When Sn2GeTe3 (P-3m1) (shear strain of +1.2% between the [1-100] and [0001] directions) is calculated with optB88-vdW, the E_strain is 0.624 meV atom⁻¹ and the shear component of the stress tensor is 0.515 GPa.
We ran r2SCAN meta-GGA on Al2GaAs3 (Cm) (Cm site ordering, fraction of unlike pairs = 44%) and found that its calculated band gap is 1.69 eV.
When CuPbOS (Pmmm) is calculated with DFT (PBE), the unit cell dimension a is 3.908 Å, the lattice constant b is 4.165 Å, the length of lattice vector c is 4.501 Å, the calculated density is 7.225 g/cm³ and the mean NN distance is 2.318 Å.
When Al2CuAgNi2 (Amm2) (+3.6% (001) biaxial strain, out-of-plane dimension fixed) is calculated with DFT (PBEsol), the DOS within ~0.2 eV of EF is 0.411 states/eV per atom, the E_strain is 34.20 meV atom⁻¹ and the average in-plane stress (tensile positive) is 9.360 GPa.
When B4N3P (Pmm2) is calculated with PBE+D3(BJ), the conduction-band effective mass is 0.32 m_e.
We ran SCAN on Si3CSn2 (P3m1) (+3% biaxial strain parallel to (0001)) and found that its cell volume per atom is 21.9 A^3/atom.
When TaAgP2 (R-3m) is calculated with DFT (PBEsol) (remark: doubtful: the k-mesh, or the interpolation on it, may be too coarse), the DOS within ~0.2 eV of EF is 0.350 states/eV per atom.
We ran GW (G0W0@PBE) on H2S (P4_2nm) and found that its calculated smallest valence-to-conduction band gap at the same k-point is 6.877 eV.
We ran GW (G0W0@PBE) on Al2GaInSb4 (P-4m2) and found that its calculated band gap is 0.83 eV.
When WV (R-3m) is calculated with r2SCAN meta-GGA (remark: doubtful: it includes the strain energy of another functional's geometry), the E_form is 0.31 eV per atom.
We ran DFT (PBEsol) on TaMoSi2 (Pmm2) (under 2.5 GPa) and found that its calculated band gap is 0.00 eV.
When RuVO4 (Cmmm) (uniaxial [001] strain of -1.2%) is calculated with DFT (PBE), the Fermi-level density of states is 0.600 states/eV per atom, the E_strain is 1.030 meV atom⁻¹ and the applied uniaxial stress (σ > 0 for tension) is -3.043 GPa.